Calculated properties

r2SCAN gives tetragonal PdCoZr₄ (P4/mcc) an unscreened plasma energy of the conduction electrons of 2.45 eV, an energy of the lowest plasmon mode of 15.80 eV, a −ε′/ε″ (633 nm) of 0.34, a total solar absorptance of an opaque surface of 36 %, a luminous transmittance of a 10 nm thick film of 23 % and a width of the hyperbolic region of 0.00 eV.
r2SCAN gives trigonal In₂SrBaGe₂ (P3̄m1) an unscreened plasma energy of the conduction electrons of 3.33 eV, an energy of the lowest plasmon mode of 11.14 eV, a total solar absorptance of an opaque surface of 57 %, a luminous transmittance of a 10 nm thick film of 30 %, a width of the hyperbolic region of 0.00 eV and a ⟨ε2^inter⟩ (800–2500 nm) of 7.3.